Computed values

## wurtzite MgTe (No. 186), +1.5% equibiaxial strain in (0001), other strain components zero
DFT (PBE) results
hole effective mass (harmonic mean over directions): 0.406 mₑ
energy difference ΔE with respect to the unstrained lattice: 3.599 meV per atom
⟨σ_∥⟩ (tension positive): 1.111 GPa

## PtAs2O6 (P-31m)
DFT (PBEsol) results
mass density: 7.643 g/cm3
average nearest-neighbour interatomic distance: 1.917 Å
cell parameter a: 4.942 Å
unit-cell parameter c: 4.529 Å
average Pt-site bond length (6 nearest neighbors): 2.172 Å